Hf2Ti3N5 [Immm], Se substituting for N (next to 6 Ti), 10% Se; r²SCAN; lattice parameter along the a axis 3.164 Å; cell length b 4.469 Å; c 15.80 Å; average distance from the dopant site to its 6 nearest neighbors 2.483 Å; ΔV/V (per-atom volumes) 7.314 %
Pt3PdGeSi3 [Pm], As substituting for Si (next to 2 Pd, 4 Pt and 2 Si), under +1.5% of biaxial strain in the (100) plane (on the ordered crystal's own axes), 8.33% As; GGA-PBEsol; lattice parameter along the a axis 5.567 Å; cell length b 3.643 Å; c 6.086 Å; average distance from the dopant site to its 8 nearest neighbors 2.667 Å; ΔV/V (per-atom volumes) 0.581 %
hexagonal ordered W0.5Mo0.5Te2 [P-6m2, #187], Se_Te defect (next to 3 Mo), 1 out of 16; rev-vdW-DF2; lattice parameter along the a axis 3.520 Å; c 14.05 Å; average distance from the dopant site to its 3 nearest neighbors 2.560 Å; ΔV/V (per-atom volumes) -1.152 %
orthorhombic ordered Mg0.25Cd0.75O [Amm2, #38]; GGA-PBEsol; lattice parameter along the a axis 3.507 Å; cell length b 8.659 Å; c 8.302 Å; ρ 5.605 g/cm3; mean nearest-neighbour distance 2.075 Å; smallest interatomic separation 1.994 Å
monoclinic SrCa5 [C2/m, #12], La_Sr defect, 1 out of 6; GGA-PBE; lattice parameter along the a axis 6.841 Å; cell length b 11.88 Å; c 6.833 Å; average distance from the dopant site to its 12 nearest neighbors 3.898 Å; ΔV/V (per-atom volumes) -0.999 %
trigonal GaAl2As3 [P3m1, #156], Hg_Ga defect, 1 out of 4; r²SCAN; lattice parameter along the a axis 4.022 Å; c 9.940 Å; average distance from the dopant site to its 4 nearest neighbors 2.608 Å; ΔV/V (per-atom volumes) 1.638 %
TiMo2VTe8 [Pm]; PBE+D3(BJ); lattice parameter along the a axis 6.435 Å; cell length b 3.441 Å; c 12.98 Å; ρ 7.576 g/cm3; mean nearest-neighbour distance 2.710 Å; ∠(a, c) of the conventional cell 90.69 degrees
SiSn [P63mc]; r²SCAN; lattice parameter along the a axis 4.237 Å; c 6.989 Å; ρ 4.487 g/cm3; mean nearest-neighbour distance 2.600 Å; minimum interatomic distance excluding H atoms 2.600 Å